ScF3 (Pm-3m) by PBEsol (remark: doubtful) -> harmonic mean of the directional hole effective masses 3.374 mₑ
Zn3Ba3AsPTeO14 (P3, No. 143) by PBE+D3 -> harmonic mean of the directional hole effective masses 3.893 mₑ, mixing energy relative to Ba3Zn3P2TeO14 and Ba3Zn3As2TeO14 in the P321 structure 1.007 meV/atom
InSe (R3m), sheet, 2 layers by PBEsol+D3 -> harmonic mean of the directional hole effective masses 2.263 mₑ
Ga4NAs3 (I-42m, No. 121) by r²SCAN (remark: doubtful: the gap is so narrow that the bands may be inverted) -> harmonic mean of the directional hole effective masses 0.079 mₑ
3R-molybdenum(IV) sulfide (R3m, No. 160), two-dimensional (2D) nanosheet, 1 layer by PBE+D2 -> harmonic mean of the directional hole effective masses 0.579 mₑ
SrCaCl4 (R-3m) by rev-vdW-DF2 -> harmonic mean of the directional hole effective masses 1.039 mₑ
BiSbS2I2 (Pmn21, No. 31), two-dimensional (2D) nanosheet, 2 layers by PBE+D3 (remark: doubtful) -> harmonic mean of the directional hole effective masses 1.136 mₑ
Sr2K5Sb3 (I4/mmm, No. 139) by PBEsol (remark: doubtful) -> harmonic mean of the directional hole effective masses 0.513 mₑ